Relaxed structures from a DFT study of interstitial H in MgZn7Se8 (F-43m)

They can include metastable forms and reference structures, such as a clean host or a free molecule. Learned potentials proposed many of the starting structures, and made any amorphous part.

A periodic cell (HMg8Se64Zn56, charge -1), relaxed in r2SCAN:
129
Lattice="-11.4043 0 11.4043 0 11.4043 11.4043 -11.4043 11.4043 0" pbc="T T T"
Zn -5.703 8.549 2.85
Zn -11.408 8.545 2.86
Zn -8.547 11.4 2.851
Se -4.264 4.273 4.258
Se -7.128 7.122 4.261
Se -9.966 9.973 4.283
Se -12.813 12.829 4.271
Zn -5.682 5.724 5.681
Zn -8.539 8.539 5.708
Zn -2.844 8.548 5.705
Zn -11.396 11.403 5.704
Mg -5.694 11.395 5.702
Zn -14.222 14.271 5.691
Mg -5.911 0.206 5.869
Zn -8.055 2.354 6.106
H -7.082 1.333 6.997
Se -4.255 7.124 7.132
Se -12.818 9.971 7.128
Se -9.969 12.828 7.133
Se -7.066 4.354 7.165
Se -9.951 7.151 7.15
Se -7.151 9.938 7.168
Se -15.55 12.889 7.179
Se -12.847 15.661 7.167
Zn -8.496 0.015 8.493
Zn -14.241 5.702 8.539
Zn -8.552 5.715 8.55
Zn -11.399 8.544 8.54
Zn -17.078 14.256 8.535
Zn -5.688 8.544 8.559
Zn -14.222 11.404 8.559
Zn -8.546 11.399 8.558
Zn -2.842 11.395 8.555
Zn -11.399 14.259 8.558
Zn -14.245 17.104 8.576
Zn -8.553 17.107 8.556
Se -9.941 9.933 9.941
Se -9.97 4.268 9.973
Se -12.824 7.124 9.977
Se -7.148 7.153 9.951
Se -15.673 9.974 9.97
Se -4.263 9.966 9.983
Se -18.513 12.832 9.992
Se -7.12 12.824 9.98
Se -12.846 12.865 9.959
Se -15.622 15.651 9.977
Se -9.974 15.678 9.982
Se -12.817 18.532 9.997
Zn -14.237 2.844 11.394
Mg -17.094 5.702 11.398
Zn -11.395 5.697 11.395
Zn -8.543 8.54 11.394
Zn -14.254 8.555 11.397
Zn -17.102 11.406 11.403
Mg -11.405 11.391 11.398
Zn -5.692 11.398 11.405
Zn -19.945 14.246 11.4
Zn -14.227 14.265 11.424
Zn -8.548 14.251 11.413
Mg -17.086 17.113 11.422
Zn -11.396 17.106 11.425
Zn -14.243 19.951 11.427
Zn -8.566 19.952 11.413
Mg -11.401 22.787 11.412
Se -12.82 4.274 12.825
Se -9.975 7.12 12.824
Se -7.118 9.948 12.807
Se -18.524 9.973 12.83
Se -15.669 12.826 12.83
Se -4.243 12.821 12.807
Se -9.98 12.873 12.837
Se -7.171 15.683 12.837
Se -15.639 7.162 12.859
Se -12.863 9.936 12.861
Se -21.342 12.857 12.861
Se -18.558 15.642 12.862
Se -12.808 15.678 12.861
Se -9.97 18.522 12.857
Se -15.649 18.586 12.897
Se -12.876 21.356 12.897
Zn -14.249 5.703 14.249
Zn -8.582 11.385 14.173
Zn -22.8 14.25 14.247
Zn -5.675 14.291 14.168
Zn -19.949 17.104 14.247
Zn -11.399 8.551 14.251
Zn -14.247 11.408 14.255
Zn -17.095 14.255 14.255
Zn -11.327 14.321 14.324
Zn -8.617 17.037 14.321
Zn -14.237 17.12 14.262
Zn -17.079 20.01 14.308
Zn -14.296 22.79 14.31
Se -7.126 12.836 15.422
Se -12.857 7.158 15.641
Se -15.639 9.938 15.645
Se -18.557 12.859 15.649
Se -21.341 15.642 15.643
Se -9.972 9.97 15.664
Se -12.823 12.831 15.665
Se -15.67 15.675 15.682
Se -18.526 18.52 15.67
Se -12.862 18.573 15.677
Se -9.824 15.534 15.764
Se -15.735 21.446 15.758
Mg -11.347 17.05 17.048
Mg -11.403 5.697 17.097
Zn -11.425 11.386 17.087
Zn -14.241 14.246 17.108
Zn -19.951 14.254 17.107
Zn -17.101 17.105 17.105
Zn -19.974 19.922 17.092
Zn -14.287 20 17.087
Se -12.828 9.956 18.535
Se -18.526 15.676 18.536
Se -15.666 18.523 18.529
Se -10.066 12.776 18.568
Se -15.641 12.854 18.567
Se -12.854 15.655 18.553
Se -21.365 18.547 18.568
Se -18.578 21.235 18.577
Zn -17.097 14.252 19.961
Zn -11.421 14.258 19.957
Zn -17.096 19.92 19.969
Zn -22.789 19.963 19.98
Se -15.632 15.646 21.345
Se -12.857 12.85 21.355
Se -18.568 18.551 21.365
Se -21.329 21.353 21.358

A periodic cell (HMg8Se64Zn56, charge -1), relaxed in r2SCAN:
129
Lattice="-11.4043 0 11.4043 0 11.4043 11.4043 -11.4043 11.4043 0" pbc="T T T"
Zn -2.862 5.696 2.848
Zn -5.712 8.555 2.845
Zn -8.572 11.405 2.844
Se -4.285 4.272 4.268
Se -7.138 7.134 4.269
Se -9.988 9.983 4.276
Se -12.836 12.836 4.28
Zn -2.863 2.863 5.706
Zn -5.692 5.715 5.691
Mg -0.007 5.705 5.698
Zn -8.557 8.574 5.705
Zn -2.86 8.552 5.703
Zn -11.41 11.413 5.703
Mg -5.714 11.394 5.69
Mg -11.245 5.494 5.86
Zn -9.024 3.287 6.088
H -10.154 4.217 7.041
Se -4.279 7.141 7.134
Se -12.836 9.983 7.125
Se -9.981 12.836 7.13
Se -15.66 12.857 7.148
Se -7.081 4.338 7.176
Se -9.928 7.217 7.187
Se -7.158 9.954 7.167
Se -12.867 15.655 7.164
Zn -11.219 3.089 8.292
Zn -0.013 8.554 8.549
Zn -14.269 11.407 8.538
Zn -5.702 2.848 8.55
Zn -2.859 5.712 8.556
Zn -8.521 5.772 8.588
Zn -11.411 8.573 8.557
Zn -5.684 8.588 8.568
Zn -8.555 11.411 8.557
Zn -11.413 14.261 8.554
Zn -5.711 14.254 8.55
Zn -8.561 17.113 8.552
Se -12.873 12.861 9.939
Se -15.652 15.653 9.946
Se -9.949 4.33 10.018
Se -12.846 7.129 9.972
Se -7.119 7.215 9.996
Se -15.689 9.977 9.971
Se -9.944 9.953 9.952
Se -4.252 10.003 9.987
Se -18.544 12.827 9.976
Se -7.132 12.827 9.982
Se -9.987 15.684 9.975
Se -12.843 18.537 9.982
Zn -8.564 2.857 11.411
Zn -11.417 5.716 11.418
Zn -14.266 8.554 11.398
Zn -8.543 8.591 11.431
Zn -2.855 8.568 11.421
Zn -17.118 11.403 11.398
Mg -11.417 11.397 11.397
Zn -5.693 11.411 11.418
Zn -14.268 14.259 11.393
Zn -8.564 14.258 11.407
Mg -17.085 17.118 11.427
Zn -11.416 17.11 11.401
Mg -5.709 17.109 11.402
Zn -8.572 19.96 11.4
Se -12.841 4.274 12.828
Se -9.977 7.141 12.832
Se -18.544 9.978 12.826
Se -15.692 12.829 12.822
Se -9.942 12.831 12.84
Se -4.271 12.835 12.839
Se -7.142 15.634 12.843
Se -12.859 15.686 12.811
Se -9.997 18.548 12.816
Se -15.654 7.164 12.861
Se -12.875 9.941 12.859
Se -7.12 10.003 12.857
Se -21.365 12.861 12.859
Se -18.567 15.654 12.862
Se -15.619 18.565 12.893
Se -12.848 21.343 12.879
Zn -14.269 11.401 14.245
Zn -11.438 14.219 14.186
Zn -17.121 14.256 14.245
Zn -8.53 17.127 14.19
Zn -11.41 2.858 14.254
Zn -8.555 5.712 14.254
Zn -11.407 8.556 14.254
Zn -5.688 8.569 14.255
Zn -2.856 11.398 14.253
Zn -8.493 11.478 14.316
Zn -5.758 14.197 14.303
Zn -14.207 17.134 14.308
Zn -11.432 19.92 14.302
Se -9.975 15.666 15.454
Se -12.871 7.16 15.644
Se -15.655 9.94 15.64
Se -18.576 12.861 15.642
Se -21.351 15.652 15.647
Se -9.973 9.972 15.655
Se -12.852 12.822 15.667
Se -7.255 12.973 15.743
Se -15.705 15.687 15.656
Se -18.534 18.539 15.673
Se -15.634 21.345 15.664
Se -12.768 18.478 15.752
Mg -5.748 11.449 17.044
Zn -8.564 8.559 17.101
Zn -11.436 11.355 17.075
Zn -14.329 14.226 17.079
Zn -19.962 14.259 17.103
Zn -17.117 17.11 17.098
Zn -14.217 19.925 17.084
Se -12.858 9.967 18.537
Se -10.001 12.676 18.537
Se -18.542 15.682 18.53
Se -13.041 15.659 18.544
Se -15.701 18.548 18.517
Se -18.554 21.345 18.543
Se -15.68 12.836 18.568
Se -21.358 18.564 18.562
Zn -17.117 19.962 19.942
Zn -14.215 11.462 19.992
Zn -14.326 17.125 19.975
Zn -19.948 22.759 19.969
Se -12.795 12.951 21.281
Se -18.572 18.57 21.347
Se -15.673 15.635 21.367
Se -21.373 21.339 21.363
Mg -11.449 11.436 22.777
Zn -14.231 14.217 22.774

A periodic cell (HMg4Se32Zn28, charge -1), relaxed in r2SCAN with forces of up to 0.13 eV/Å left:
65
Lattice="0 11.4043 0 -11.4043 0 0 0 0 11.4043" pbc="T T T"
Zn -8.546 2.823 0.031
Zn -2.844 2.842 0.034
Zn -11.395 5.669 0.023
Zn -2.854 8.516 0.033
Mg -11.383 11.396 0.035
Zn -5.712 11.372 0.032
Se -4.277 1.415 1.43
Se -9.968 7.104 1.426
Se -7.154 9.943 1.421
Se -9.91 1.43 1.51
Se -7.143 4.22 1.47
Se -1.409 4.259 1.462
Se -4.249 7.101 1.454
Se -1.436 9.914 1.455
Zn -5.732 8.495 2.812
Zn -2.836 11.381 2.818
Zn -11.394 2.816 2.882
Zn -5.727 2.783 2.89
Zn -8.56 5.668 2.852
Zn -2.829 5.708 2.895
Zn -0.03 8.493 2.87
Zn -8.507 11.373 2.921
Se -4.249 9.907 4.116
Se -7.065 1.345 4.345
Se -1.431 1.391 4.285
Se -9.922 4.2 4.264
Se -4.269 4.228 4.263
Se -7.139 7.092 4.286
Se -1.505 7.196 4.297
Se -10.013 9.953 4.26
Zn -8.517 2.769 5.706
Zn -2.851 2.828 5.723
Zn -5.722 5.618 5.691
Mg -0.025 5.688 5.671
Zn -8.648 8.486 5.679
Zn -11.401 11.374 5.722
Zn -3.032 8.692 5.864
Mg -5.534 11.173 5.899
H -4.433 9.889 7.004
Se -9.997 1.421 7.142
Se -7.148 4.24 7.142
Se -4.256 6.962 7.115
Se -7.367 9.938 7.124
Se -4.223 1.504 7.219
Se -1.431 4.209 7.166
Se -9.976 7.096 7.18
Se -1.385 9.983 7.178
Zn -5.333 8.962 8.108
Zn -2.831 0.018 8.593
Zn -5.723 2.843 8.587
Zn -11.373 2.86 8.579
Zn -2.834 5.625 8.583
Zn -8.492 5.739 8.61
Zn -11.399 8.516 8.575
Zn -8.627 11.379 8.586
Se -7.054 7.255 9.833
Se -7.146 1.385 9.99
Se -1.415 1.482 9.988
Se -4.25 4.215 9.985
Se -9.939 4.275 10.002
Se -1.428 7.089 9.997
Se -9.969 9.904 9.99
Se -4.219 10.01 10.059
Zn -8.506 8.461 11.35
Mg -5.76 5.729 11.351

A periodic cell (HMg8Se64Zn56, charge -1), relaxed in r2SCAN:
129
Lattice="-11.4043 0 11.4043 0 11.4043 11.4043 -11.4043 11.4043 0" pbc="T T T"
Zn -8.572 8.572 0.001
Zn -2.857 0.018 2.841
Zn -5.704 2.865 2.845
Zn -8.566 5.719 2.85
Se -4.277 4.283 4.255
Se -7.148 7.139 4.27
Se -10.011 9.988 4.256
Se -12.835 12.844 4.265
Zn -8.558 2.869 5.707
Zn -2.86 2.865 5.691
Zn -5.726 5.685 5.683
Zn -8.641 8.527 5.689
Zn -14.262 8.566 5.698
Zn -2.915 8.615 5.713
Zn -11.417 11.417 5.699
Mg -5.541 11.194 5.903
H -4.395 10.037 7.014
Se -7.149 4.288 7.133
Se -4.25 7.045 7.073
Se -12.841 9.987 7.129
Se -7.383 9.969 7.148
Se -10.013 12.861 7.124
Se -9.978 7.128 7.174
Se -15.655 12.874 7.154
Se -12.869 15.655 7.15
Zn -5.279 9.07 8.037
Zn -5.71 2.873 8.545
Zn -11.405 8.56 8.549
Zn -8.567 0.023 8.559
Zn -11.393 2.889 8.565
Zn -14.264 5.719 8.558
Zn -2.864 5.694 8.552
Zn -8.491 5.782 8.623
Zn -17.121 8.573 8.56
Zn -14.263 11.422 8.553
Zn -8.648 11.428 8.586
Zn -11.426 14.277 8.55
Zn -8.572 17.126 8.551
Se -7.067 7.273 9.85
Se -9.959 4.3 9.983
Se -12.835 7.134 9.981
Se -9.981 9.935 9.982
Se -15.689 9.992 9.981
Se -4.246 10.046 10.048
Se -18.542 12.847 9.979
Se -7.155 12.844 9.975
Se -12.878 12.881 9.951
Se -15.671 15.663 9.954
Se -9.996 15.697 9.979
Se -12.847 18.546 9.967
Zn -8.5 8.493 11.341
Mg -11.399 0.016 11.416
Zn -14.239 2.868 11.399
Zn -8.563 2.872 11.424
Zn -11.393 5.714 11.406
Mg -5.782 5.751 11.357
Zn -14.26 8.562 11.403
Zn -2.871 8.558 11.409
Zn -17.121 11.421 11.409
Mg -11.418 11.418 11.407
Zn -5.729 11.427 11.421
Zn -14.282 14.279 11.404
Zn -8.569 14.269 11.403
Zn -11.428 17.126 11.4
Mg -5.716 17.109 11.402
Se -12.821 4.29 12.836
Se -9.963 7.134 12.825
Se -15.649 7.15 12.845
Se -18.553 9.989 12.824
Se -7.151 9.984 12.826
Se -15.695 12.85 12.826
Se -4.28 12.854 12.826
Se -12.847 15.695 12.831
Se -9.996 18.543 12.827
Se -15.675 18.563 12.849
Se -12.855 9.945 12.852
Se -21.326 12.856 12.889
Se -9.96 12.878 12.866
Se -18.551 15.641 12.882
Se -7.176 15.658 12.863
Se -12.874 21.361 12.857
Zn -11.388 2.866 14.248
Zn -17.124 8.544 14.216
Zn -11.398 8.547 14.248
Zn -5.71 8.571 14.238
Zn -14.249 11.423 14.215
Zn -8.558 11.415 14.25
Zn -14.286 17.124 14.247
Zn -11.429 19.973 14.248
Zn -14.235 5.736 14.263
Zn -8.555 5.7 14.251
Zn -19.914 11.433 14.318
Zn -17.135 14.225 14.309
Zn -11.422 14.269 14.257
Se -15.638 9.935 15.527
Se -7.167 12.877 15.645
Se -9.954 15.654 15.641
Se -12.879 18.571 15.642
Se -15.653 21.361 15.64
Se -12.853 7.185 15.653
Se -9.984 9.994 15.675
Se -12.847 12.845 15.678
Se -21.323 15.631 15.659
Se -15.696 15.702 15.68
Se -18.54 18.549 15.678
Se -18.461 12.771 15.754
Mg -11.403 5.701 17.087
Zn -8.565 8.57 17.103
Zn -11.41 11.421 17.104
Mg -5.71 11.413 17.101
Zn -19.911 14.212 17.093
Zn -14.262 14.299 17.106
Zn -17.122 17.126 17.113
Mg -11.419 17.107 17.098
Se -12.82 10.005 18.529
Se -9.986 12.85 18.531
Se -18.551 15.699 18.536
Se -15.691 18.55 18.538
Se -15.638 12.962 18.587
Se -12.863 15.669 18.573
Se -21.362 18.575 18.557
Se -18.577 21.366 18.567
Zn -11.418 8.573 19.942
Zn -14.272 11.446 19.95
Zn -17.124 14.291 19.97
Se -21.362 21.361 21.346
Se -12.835 12.892 21.357
Se -15.649 15.666 21.363
Se -18.579 18.577 21.353

A periodic cell (HMg4Se32Zn28, charge +1), relaxed in HSE06 with forces of up to 0.25 eV/Å left:
65
Lattice="0 11.4043 0 -11.4043 0 0 0 0 11.4043" pbc="T T T"
Zn -8.525 2.809 0.031
Zn -2.879 2.841 0.048
Zn -11.388 5.734 0.044
Zn -8.523 8.534 0.003
Zn -2.831 8.54 0.002
Mg -11.36 11.393 0.014
Se -4.268 1.4 1.436
Se -7.132 4.231 1.447
Se -1.405 4.264 1.422
Se -9.941 7.123 1.43
Se -4.218 7.144 1.45
Se -1.43 9.94 1.441
Se -7.095 9.96 1.416
Se -9.927 1.444 1.47
Zn -11.39 2.838 2.847
Zn -5.676 2.843 2.843
Zn -8.521 5.686 2.841
Zn -2.834 5.688 2.848
Zn -11.398 8.522 2.824
Zn -5.672 8.533 2.843
Zn -8.521 11.377 2.831
Zn -2.829 11.38 2.84
Se -7.124 1.431 4.227
Se -9.936 4.245 4.234
Se -1.437 7.144 4.236
Se -9.935 9.922 4.228
Se -4.215 9.931 4.232
Se -1.409 1.415 4.269
Se -4.249 4.258 4.271
Se -7.094 7.105 4.26
Zn -8.443 2.933 5.612
Zn -0.053 11.262 5.576
Zn -2.861 2.81 5.693
Mg -11.362 5.724 5.689
Zn -5.674 5.688 5.688
Zn -8.516 8.518 5.684
Zn -2.833 8.535 5.687
Mg -5.66 11.388 5.683
Se -9.738 1.169 6.9
Se -7.099 4.277 7.134
Se -1.476 4.286 7.121
Se -4.263 7.126 7.108
Se -7.093 9.9 7.128
Se -1.41 9.959 7.127
Se -4.239 1.448 7.16
Se -9.924 7.166 7.154
H -10.666 1.894 7.794
Zn -8.524 5.728 8.527
Zn -2.862 11.381 8.522
Zn -5.682 2.842 8.563
Zn -2.877 5.738 8.552
Zn -11.389 8.534 8.555
Zn -5.664 8.525 8.559
Zn -8.416 11.265 8.625
Zn -0.398 3.287 8.979
Se -4.22 4.235 9.946
Se -7.133 7.147 9.945
Se -7.104 1.415 9.979
Se -1.475 1.422 9.98
Se -9.924 4.312 10.017
Se -1.406 7.115 9.976
Se -9.931 9.926 9.951
Se -4.248 9.966 9.973
Mg -5.677 5.694 11.403
Zn -5.676 11.38 11.402

A periodic cell (HMg4Se32Zn28, net moment 1 μB), relaxed in HSE06:
65
Lattice="0 11.4043 0 -11.4043 0 0 0 0 11.4043" pbc="T T T"
Mg -0.009 0.004 -0.001
Zn -2.852 2.845 0.003
Mg -5.702 5.692 0.032
Zn -0.021 5.71 0.017
Zn -8.556 8.555 0.004
Zn -2.864 8.56 0.015
Zn -5.719 11.393 0
Se -4.259 1.39 1.412
Se -7.27 4.288 1.436
Se -1.443 4.287 1.438
Se -9.999 7.153 1.43
Se -7.137 9.985 1.434
Se -9.974 1.461 1.469
Se -4.255 7.175 1.477
Se -1.462 9.958 1.461
H -4.738 4.129 1.582
Zn -5.635 2.96 2.765
Zn -8.535 0.039 2.86
Zn -0.023 2.861 2.865
Zn -8.608 5.746 2.891
Zn -2.855 5.722 2.879
Zn -11.4 8.589 2.864
Zn -5.718 8.564 2.869
Zn -2.851 11.393 2.875
Se -7.114 1.532 4.192
Se -1.439 1.434 4.293
Se -9.973 4.256 4.264
Se -4.261 4.314 4.334
Se -7.141 7.14 4.294
Se -1.446 7.192 4.258
Se -9.963 10.012 4.282
Se -4.256 9.954 4.264
Mg -5.714 0.046 5.679
Zn 0.001 0.014 5.713
Zn -8.532 2.866 5.685
Zn -2.853 2.851 5.737
Zn -5.719 5.725 5.737
Mg -0.009 5.726 5.72
Zn -8.56 8.577 5.719
Zn -2.855 8.565 5.721
Se -9.962 1.444 7.116
Se -7.137 4.291 7.145
Se -4.28 7.146 7.145
Se -7.15 9.979 7.15
Se -1.423 9.993 7.137
Se -4.257 1.462 7.176
Se -1.462 4.265 7.171
Se -9.949 7.176 7.171
Zn -11.4 2.863 8.539
Zn -8.56 0.007 8.551
Zn -2.856 0.005 8.566
Zn -5.718 2.857 8.566
Zn -8.557 5.721 8.574
Zn -2.864 5.712 8.57
Zn -5.714 8.571 8.558
Zn -0.01 8.562 8.568
Se -1.444 1.467 9.936
Se -7.141 1.431 9.99
Se -4.253 4.247 9.955
Se -10 4.296 9.977
Se -1.437 7.141 9.99
Se -7.147 7.167 9.962
Se -9.947 9.959 9.953
Se -4.281 9.984 9.983
Zn -8.61 2.834 11.383

A periodic cell (HMg4Se32Zn28, charge -1), relaxed in HSE06:
65
Lattice="0 11.4043 0 -11.4043 0 0 0 0 11.4043" pbc="T T T"
Zn -2.905 2.874 0.009
Zn -0.024 5.702 0.021
Zn -8.517 8.501 0.01
Zn -2.869 8.586 0.013
Zn -5.742 11.381 0.009
Mg -5.545 5.488 0.234
Se -4.254 1.342 1.389
Se -7.407 4.281 1.442
H -4.443 4.339 1.378
Se -1.437 4.285 1.441
Se -10.025 7.164 1.439
Se -9.999 1.424 1.486
Se -4.252 7.265 1.504
Se -7.175 9.994 1.451
Se -1.461 9.966 1.47
Zn -5.338 3.327 2.393
Zn -8.51 0.086 2.929
Zn -0.025 2.861 2.866
Zn -8.66 5.733 2.904
Zn -2.902 5.717 2.854
Zn -5.741 8.6 2.886
Zn -0.011 8.591 2.88
Zn -2.874 11.387 2.881
Se -7.054 1.596 4.129
Se -1.449 1.428 4.296
Se -9.999 4.24 4.302
Se -7.163 7.139 4.293
Se -1.457 7.183 4.264
Se -9.968 10.008 4.294
Se -4.278 9.971 4.298
Se -4.257 4.335 4.379
Zn -8.509 2.798 5.641
Zn -0.009 0.006 5.721
Mg -5.795 0.068 5.657
Zn -2.877 2.843 5.738
Zn -5.743 5.716 5.745
Mg -0.01 5.736 5.737
Zn -8.569 8.572 5.735
Zn -2.867 8.563 5.719
Se -9.969 1.433 7.122
Se -7.174 4.276 7.135
Se -4.298 7.155 7.144
Se -1.431 9.982 7.148
Se -4.278 1.428 7.159
Se -1.461 4.254 7.159
Se -9.933 7.161 7.207
Se -7.151 9.952 7.178
Zn -5.743 2.838 8.527
Zn -0.014 2.848 8.537
Zn -2.87 5.711 8.539
Zn -2.868 0.008 8.57
Zn -8.518 5.718 8.629
Zn -5.746 8.518 8.61
Zn -0.012 8.551 8.58
Zn -8.569 11.397 8.561
Se -1.458 1.464 9.947
Se -4.252 4.22 9.86
Se -7.162 1.432 9.992
Se -10.024 4.287 9.964
Se -1.454 7.136 9.991
Se -9.933 9.924 9.97
Se -4.298 9.984 9.975
Se -7.062 7.062 10.068
Zn -8.661 2.82 11.396
Mg -0.012 11.394 11.395

A periodic cell (HMg4Se32Zn28, net moment 1 μB), relaxed in HSE06 with forces of up to 0.14 eV/Å left:
65
Lattice="0 11.4043 0 -11.4043 0 0 0 0 11.4043" pbc="T T T"
Zn -8.554 2.837 0.015
Zn -2.874 2.854 0.036
Mg -5.692 5.706 0.006
Zn -0.002 5.731 0.048
Zn -2.834 8.555 0.009
Se -4.256 1.397 1.423
Se -7.14 4.238 1.448
Se -1.416 4.267 1.441
Se -9.945 7.119 1.432
Se -7.095 9.95 1.41
Se -1.427 9.951 1.444
Se -9.935 1.44 1.466
Se -4.22 7.145 1.456
Zn -5.653 2.855 2.81
Zn -11.394 8.519 2.819
Zn -8.523 11.37 2.832
Zn -11.394 2.834 2.86
Zn -8.538 5.677 2.855
Zn -2.837 5.689 2.867
Zn -5.677 8.531 2.853
Zn -2.825 11.391 2.853
Se -7.07 1.426 4.164
Se -1.43 7.145 4.245
Se -9.937 9.901 4.214
Se -4.216 9.932 4.239
Se -1.409 1.415 4.293
Se -9.93 4.223 4.257
Se -4.26 4.261 4.276
Se -7.101 7.098 4.266
Zn -8.436 2.84 5.605
Zn 0 11.29 5.609
Zn -2.851 2.838 5.723
Mg -11.384 5.691 5.71
Zn -5.693 5.674 5.707
Zn -8.524 8.518 5.695
Zn -2.829 8.536 5.701
Mg -5.675 11.389 5.686
Se -9.625 1.07 6.798
Se -7.122 4.253 7.131
Se -4.267 7.12 7.108
Se -7.07 9.872 7.133
Se -1.408 9.967 7.128
Se -4.243 1.442 7.162
Se -1.525 4.322 7.152
Se -9.931 7.145 7.159
H -10.59 2.176 7.756
Zn -5.695 2.835 8.566
Zn -8.55 5.685 8.56
Zn -2.889 5.739 8.575
Zn -11.386 8.536 8.555
Zn -5.656 8.513 8.562
Zn -8.436 11.286 8.571
Zn -2.84 11.397 8.55
Zn -0.196 3.072 8.751
Se -7.14 7.144 9.943
Se -9.929 9.937 9.947
Se -7.125 1.412 9.981
Se -1.503 1.449 10.001
Se -4.249 4.243 9.959
Se -1.413 7.13 9.986
Se -4.255 9.967 9.976
Se -9.964 4.337 10.056
Mg -11.381 0.008 11.389
Zn -8.535 8.534 11.401
Zn -5.684 11.388 11.397

A periodic cell (HMg4Se32Zn28, charge +1), relaxed in DD-RSH-CAM with forces of up to 0.22 eV/Å left:
65
Lattice="0 11.4043 0 -11.4043 0 0 0 0 11.4043" pbc="T T T"
Zn -8.523 2.809 0.033
Zn -2.878 2.833 0.047
Zn -11.381 5.734 0.045
Zn -8.523 8.537 0.001
Zn -2.83 8.54 0.001
Mg -11.359 11.394 0.014
Se -4.272 1.398 1.439
Se -7.124 4.239 1.439
Se -1.405 4.263 1.417
Se -9.937 7.126 1.433
Se -4.225 7.136 1.442
Se -1.423 9.947 1.434
Se -7.095 9.959 1.416
Se -9.935 1.437 1.464
Zn -11.392 2.839 2.846
Zn -5.681 2.842 2.845
Zn -8.52 5.685 2.841
Zn -2.834 5.688 2.847
Zn -11.398 8.524 2.826
Zn -5.671 8.534 2.843
Zn -8.52 11.378 2.83
Zn -2.828 11.38 2.841
Se -7.122 1.422 4.238
Se -9.946 4.251 4.241
Se -1.432 7.138 4.243
Se -9.932 9.924 4.231
Se -4.221 9.938 4.239
Se -1.41 1.418 4.269
Se -4.249 4.256 4.271
Se -7.094 7.104 4.26
Zn -8.444 2.937 5.613
Zn -0.056 11.263 5.577
Zn -2.86 2.81 5.694
Mg -11.361 5.727 5.688
Zn -5.674 5.687 5.688
Zn -8.515 8.517 5.684
Zn -2.833 8.536 5.687
Mg -5.658 11.388 5.682
Se -9.741 1.173 6.905
Se -7.099 4.277 7.138
Se -1.465 4.29 7.106
Se -4.266 7.129 7.105
Se -9.932 7.159 7.148
Se -7.088 9.91 7.118
Se -1.412 9.958 7.131
Se -4.248 1.441 7.153
H -10.669 1.884 7.793
Zn -8.523 5.729 8.528
Zn -2.877 5.737 8.545
Zn -2.862 11.382 8.522
Zn -5.68 2.843 8.563
Zn -11.39 8.533 8.556
Zn -5.666 8.528 8.559
Zn -8.415 11.266 8.627
Zn -0.401 3.293 8.979
Se -7.105 1.418 9.979
Se -1.463 1.412 9.982
Se -4.221 4.239 9.952
Se -9.916 4.309 10.016
Se -7.125 7.14 9.953
Se -1.405 7.108 9.976
Se -9.942 9.934 9.958
Se -4.248 9.967 9.973
Mg -5.674 5.693 11.401
Zn -5.677 11.382 11.401

A periodic cell (HMg4Se32Zn28, net moment 1 μB), relaxed in DD-RSH-CAM:
65
Lattice="0 11.4043 0 -11.4043 0 0 0 0 11.4043" pbc="T T T"
Zn -2.865 2.856 0.013
Mg -5.695 5.689 0.036
Zn -0.017 5.709 0.016
Zn -8.555 8.557 0.006
Zn -2.861 8.566 0.013
Zn -5.717 11.4 0.006
Se -4.274 1.404 1.428
Se -1.436 4.286 1.44
Se -9.994 7.149 1.43
Se -7.141 9.99 1.439
Se -9.973 1.456 1.464
H -4.678 4.223 1.491
Se -7.231 4.273 1.452
Se -4.259 7.179 1.469
Se -1.453 9.97 1.454
Zn -5.661 2.92 2.804
Zn -8.545 0.032 2.865
Zn -0.017 2.861 2.864
Zn -8.595 5.737 2.884
Zn -2.866 5.712 2.869
Zn -5.717 8.568 2.867
Zn -0.005 8.578 2.861
Zn -2.854 11.399 2.872
Se -7.124 1.506 4.219
Se -1.438 1.435 4.29
Se -9.972 4.261 4.269
Se -4.275 4.296 4.32
Se -7.138 7.141 4.292
Se -1.455 7.17 4.256
Se -9.976 10.002 4.279
Se -4.263 9.963 4.269
Mg -5.713 0.036 5.689
Zn 0 0.014 5.711
Zn -8.545 2.86 5.693
Zn -2.855 2.855 5.73
Zn -5.717 5.719 5.729
Mg -0.006 5.726 5.716
Zn -8.56 8.576 5.715
Zn -2.854 8.565 5.716
Se -9.975 1.446 7.128
Se -7.141 4.287 7.139
Se -4.28 7.146 7.14
Se -1.426 9.994 7.136
Se -4.263 1.456 7.166
Se -1.453 4.271 7.16
Se -9.953 7.171 7.166
Se -7.147 9.977 7.152
Zn -8.559 0.01 8.553
Zn -2.855 0.01 8.564
Zn -5.717 2.858 8.561
Zn -0.005 2.864 8.551
Zn -8.556 5.718 8.572
Zn -2.86 5.713 8.563
Zn -5.712 8.568 8.562
Zn -0.01 8.563 8.567
Se -4.259 4.256 9.95
Se -7.139 1.434 9.989
Se -1.455 1.468 9.96
Se -9.994 4.295 9.98
Se -1.436 7.139 9.991
Se -7.14 7.154 9.975
Se -9.953 9.963 9.958
Se -4.28 9.99 9.984
Mg -0.006 0.009 11.403
Zn -8.595 2.841 11.394
